trigonal MoSeTe (P-3m1, no. 164), ultrathin sheet, N = 3 layers by LDA (remark: doubtful) → valence band maximum below the vacuum level 5.06 eV